Simulation summary

Q: What does LDA (VWN) give for RuMn₂Ti₂ (R-3m, No. 166)?
A: The calculated Eg is 0.00 eV.

Q: What does hybrid DFT (HSE06) give for TaFeIr2 (I-4m2) (on the lattice of CrFeIr2)?
A: The calculated Eg is 0.00 eV.